Calculated properties

MACE-MPA-0 (machine-learned potential) run on Zr3CN2 (P-3m1) finished: volume = 12.5 Å³ per atom
MACE-MPA-0 (machine-learned potential) run on CoRuNi (P3m1) finished: elastic constant C44 = 113.4 GPa, highest zone-centre vibration of the computed cell = 239.8 cm⁻¹, Poisson's ratio (Hill average) = 0.269, longitudinal speed of sound in a polycrystal = 6.300 km/s, transverse speed of sound in a polycrystal = 3.541 km/s, elastic Debye temperature = 509.6 K